First-principles data

At the rev-vdW-DF2 level, on Rh(211), the step Rh(CH3C(O)CHC(CH2)O)(a) → Rh(a) + CH3C(O)CHC(CH2)O(a) (remark: the barrier may be far too high, as the path may not begin at the reactant's lowest pose) shows a r(Rh···O) of the scissile bond in the transition structure of 3.00 Å, an absolute value of the transition-state imaginary frequency, frozen slab of 61 cm^-1, a q_ads(TS), net Bader charge of -0.72 e and a ZPE correction to E_a,fwd of -0.04 eV.